Calculated properties

Within r²SCAN, triclinic MgGa<sub>2</sub>S<sub>3</sub>Se [P1, no. 1] is found to have a low-frequency dielectric constant of 8.0.

tetragonal MgCd<sub>2</sub>HgS<sub>4</sub> [I-42m, no. 121] was studied in GGA-PBEsol (remark: doubtful), where its low-frequency dielectric constant equals 10.7.

Within GGA-PBEsol, α-Rb<sub>2</sub>Te is found to have a low-frequency dielectric constant of 8.9.

Within r²SCAN, rhombohedral Rb<sub>4</sub>KH<sub>5</sub> [R-3m, no. 166] (ε<sub>biax</sub> = -3% in the (0001) plane) is found to have a low-frequency dielectric constant of 7.0.

Ba2CaWO6 [C2/m] was studied in GGA-PBEsol, where its low-frequency dielectric constant equals 27.9.

Within r²SCAN, trigonal Ba<sub>4</sub>B<sub>2</sub>O<sub>6</sub>BrCl [P3m1, no. 156] is found to have a low-frequency dielectric constant of 8.8.

Within r2SCAN+D3(BJ), PtCl3I [C2/m] (remark: doubtful) is found to have a low-frequency dielectric constant of 10.0.

Within GGA-PBEsol, monoclinic In<sub>3</sub>GaAl<sub>2</sub>P<sub>4</sub>As<sub>2</sub> [Cm, no. 8] (remark: doubtful) is found to have a low-frequency dielectric constant of 13.4.